DFT results

formula	symmetry	case	theory	remark	median MFP of heat-carrying phonons [nm]	median v$_{g}$ (heat carriers) [km/s]	thermal-conductivity-weighted median phonon lifetime [ps]
orthorhombic Pr$_{2}$SiO$_{4}$Te	-	T/K = 300	DFT-r2SCAN	-	17	2.2	8.2
SrSnSi$_{3}$O$_{9}$	P$\bar{6}$c2, No. 188	T/K = 300	DFT-r2SCAN	-	33	3.3	9.8
Sr2(SeO4)F2	C2/c	at 300 K	DFT-r2SCAN	-	6.9	2.2	3.0
MgAl2TeSe3	P1	at 600 K	r2SCAN+rVV10	-	42	2.2	17
Ca$_{6}$TiO$_{8}$	Fm$\bar{3}$m, No. 225	T/K = 600	DFT-r2SCAN	-	23	4.5	4.1
Sr2CoN2	I4/mmm	at 600 K	DFT-r2SCAN	-	10	2.6	4.1
La$_{5}$InS$_{8}$	I$\bar{4}$, No. 82	T/K = 300	DFT-r2SCAN	-	21	2.2	8.9
ScInO3	P63/mmc	at 600 K	DFT-r2SCAN	-	8.7	3.4	2.3
NaS2	I-42d	at 300 K	DFT-r2SCAN	-	8.6	2.0	3.2
SrTb2S4	Pnma	at 600 K	DFT-r2SCAN	-	14	2.2	5.1
CsGaS2-mC16	C2/c	at 300 K	r2SCAN+rVV10	-	9.8	2.6	3.3
ordered W$_{0.75}$Mo$_{0.25}$Te$_{0.5}$Se$_{1.5}$	P$\bar{6}$m2, No. 187	T/K = 300	r2SCAN+rVV10	-	130	2.5	49
LuSBr	Pmmn, No. 59	T/K = 600	r2SCAN+rVV10	-	11	1.8	6.4
Ba$_{3}$UVS$_{6}$	R$\bar{3}$c, No. 167	T/K = 300	r2SCAN+rVV10	-	41	2.4	14
CsZnBP2O8	P-1	at 300 K	DFT-r2SCAN	-	5.5	2.0	3.9
Mn15O20Br6	Fm-3m	at 300 K	r2SCAN+U	These force constants put the top of the spectrum at 667 cm⁻¹, where frozen waves give 708, so the fit is doubtful	70	3.2	23
Er$_{3}$Au$_{3}$Sb$_{4}$	I$\bar{4}$3d, No. 220	T/K = 600	DFT-r2SCAN	-	19	1.8	11
dicesium trisulfide	Cmc2$_{1}$, No. 36	T/K = 300	r2SCAN+rVV10	-	12	1.4	8.2
ZnGa$_{2}$Se$_{3}$S	P1, No. 1	T/K = 600	DFT-r2SCAN	-	59	2.3	23
Ca$_{4}$NF$_{5}$	Immm, No. 71	T/K = 300	DFT-r2SCAN	-	8.9	3.0	3.0
CuNi$_{2}$(PO$_{4}$)$_{2}$	P2$_{1}$/c, No. 14	T/K = 300	r2SCAN+U	-	58	3.2	16
Rb$_{2}$NaMnF$_{6}$	I4/mmm, No. 139	T/K = 300	r2SCAN+U	-	12	2.3	4.7
silver trifluoride	Pnma, No. 62	T/K = 300	DFT-r2SCAN	-	4.9	2.5	2.1
Ba$_{2}$YOsO$_{6}$	Fm$\bar{3}$m, No. 225	T/K = 300	DFT-r2SCAN	-	13	2.9	7.6
MgSiS$_{3}$	P2$_{1}$/m, No. 11	T/K = 600	r2SCAN+rVV10	-	15	3.1	3.9
vanadium nitride	I4$_{1}$md, No. 109	T/K = 300	DFT-r2SCAN	-	98	6.0	18
CaSnRuO$_{6}$	P$\bar{3}$1c, No. 163	T/K = 600	DFT-r2SCAN	-	14	2.7	4.8
α-molybdenum trioxide	-	T/K = 600	r2SCAN+rVV10	-	5.2	3.3	1.7
RbNdS2	R-3m	at 600 K	r2SCAN+rVV10	-	11	2.1	5.4
Y2O2Se	P-3m1	at 600 K	DFT-r2SCAN	-	18	2.9	6.2
FeSi$_{4}$P$_{4}$	P1, No. 1	T/K = 300	DFT-r2SCAN	-	150	4.6	32
half-Heusler LuNiBi	F$\bar{4}$3m, No. 216	T/K = 600	DFT-r2SCAN	-	23	2.1	8.6